Calculated properties

Compound & Space group & Case & Theory & Remark & Result \\
\hline
BaCe4O6 & #63 & - & r2SCAN & - & modulus of elasticity in shear 52 GPa; elastic modulus (E) 132 GPa \\
Cu3In2GaSe6 & #5 & - & r²SCAN+rVV10 & - & modulus of elasticity in shear 25 GPa; elastic modulus (E) 68 GPa \\
Sr16Co7PtMo8O48 & #2 & - & r²SCAN+U & - & modulus of elasticity in shear 57 GPa; elastic modulus (E) 151 GPa \\
KPd2 & P63/mmc & interstitial H & r2SCAN & - & binding energy for single-H insertion 0.83 eV; ΔV_rel(H_i) 7.5 Å³; change in total magnetization of the cell upon insertion of one H atom 0.00 Bohr magnetons \\
Mn15FeV4N20 & #83 & compare: mixture & RPBE & - & GGA-RPBE atomic volume 9.21 Å³ per atom; ΔE_f (RPBE) -0.220 eV atom⁻¹; maximum local magnetic moment (RPBE) 3.02 Bohr magnetons \\
MgBeP4O12 (221) surface & #20 & - & r2SCAN & may be polar & surface energy 1.09 J/m2 \\
LiMoPd3 & #107 & - & r2SCAN & - & bulk elastic modulus 117 GPa \\
Mg11GaSe8S4 & P1 & (1-10) surface & r2SCAN & - & surface energy 0.52 J/m2 \\
ordered Hf0.25Ti0.75O2 & #115 & - & r²SCAN+U & - & volume 12.1 Å³ per atom \\
FeNiAl2 & P4/mmm & neutral Fe vacancy, Fe-rich & r2SCAN & - & ΔE_f 0.72 eV \\
spinel tin nitride & - & - & r2SCAN & - & volume 13.2 Å³ per atom \\
TiTa3Si2 (131) surface & #65 & - & PBEsol & - & workfunction 4.42 eV \\
In2Ga3O6(AsO4) & #147 & - & r²SCAN+rVV10 & - & modulus of elasticity in shear 56 GPa; elastic modulus (E) 145 GPa \\
AgGaSi3H2Cl3 & #12 & - & r2SCAN & - & volume 20.5 Å³ per atom \\
Ba32Y15CuO48F16 & #8 & - & r2SCAN & - & calculated density 5.52 g/cm^3; decomposition energy ΔE_d (compound minus competing phases) 11 meV atom⁻¹; cohesion energy 5.92 eV atom⁻¹ \\
CrFe2Pd4 & #12 & - & r2SCAN & the magnetic order is undecided & magnetization M 0.54 μB/atom \\
Ba4CuNiTi2O12 & #12 & - & r2SCAN & - & maximum atomic magnetic moment μ_max 0.57 Bohr magnetons; μ_0M_s 0.00 T; energy gain of the FM state over the most stable alternative spin configuration -2 meV per magnetic atom \\
Ag2CdSiS4 & #4 & - & r2SCAN & - & bulk elastic modulus 54 GPa \\
K2PdS & #194 & - & r2SCAN & - & calculated density 3.21 g/cm^3; cohesion energy 2.94 eV atom⁻¹ \\
K2BaAu4 & #71 & - & r2SCAN & - & calculated density 7.78 g/cm^3; cohesion energy 3.00 eV atom⁻¹; density of states at the Fermi level 0.40 per eV per atom \\
Ba3B12Bi2 & #139 & - & a learned potential, on a structure that the potential relaxed and DFT didn't & - & volume after relaxation with a machine-learning interatomic potential instead of DFT 15.19 Å³ per atom; E_f (MLIP energy and geometry, not DFT-relaxed) -0.404 eV atom⁻¹; ΔE_MLIP vs. competing phases (MLIP-relaxed, not DFT-relaxed) 138 meV atom⁻¹ \\
Ti2Pt2C (0001) surface & #164 & slab: large & r2SCAN & - & r²SCAN ΔE_ads(F) 0.43 eV \\
La2Ru2Ga3 & P-1 & - & r2SCAN & - & calculated density 8.00 g/cm^3; decomposition energy ΔE_d (compound minus competing phases) 50 meV atom⁻¹; cohesion energy 4.71 eV atom⁻¹; density of states at the Fermi level 0.48 per eV per atom \\
BiAs3O6 & #18 & - & HSE06 & - & theoretical minimum vertical gap between the valence and conduction bands 3.22 eV \\
LiCa2AlAs2Se & P2/m & neutral Se vacancy, Se-rich & r2SCAN & - & ΔE_f 5.07 eV \\
K2CdO2 & P21/c & - & HSE06 & - & theoretical minimum vertical gap between the valence and conduction bands 1.85 eV \\
CrMoO4 & #109 & - & the RPA on the spins' coupling (on r²SCAN+U's orbitals) & too small to rank the orders & RPA ferromagnetic stabilization energy 1 meV per magnetic atom \\
NaBiW2O8 & I-4 & - & r2SCAN & - & modulus of elasticity in shear 32 GPa; elastic modulus (E) 85 GPa \\
In6W2TeO18 & #150 & - & r2SCAN & - & magnetization M 0.00 μB/atom \\
aluminum monobromide (AlBr) & #216 & - & DD-r²SCANH with spin-orbit coupling & - & theoretical energy band gap 2.70 eV \\
Ti2AlB6 & #12 & - & r2SCAN & - & magnetization M 0.00 μB/atom \\
FeCo7Cu2Te2 & P-3m1 & - & r2SCAN & - & bulk elastic modulus 56 GPa \\